Simulation summary

4H-SiC [P63mc], interstitial W, 4H polytype, charge +3, spin 1/2, about Cs symmetry, nucleus: W with 6 C at 1.98 to 2.48 Å and 5 Si at 2.25 to 2.50 Å, part of the defect and with the most spin by DD-PBE0 on HSE06 geometries (remark: transition-metal guests' couplings missed their lab check; much of the isotropic part may be the PAW potential's error; the PAW potential made test molecules' isotropic parts too large; the orbital term is left out, and may be large; the isotropic part lacks core polarization) -> ¹⁸³W isotropic hyperfine coupling constant -78.5 MHz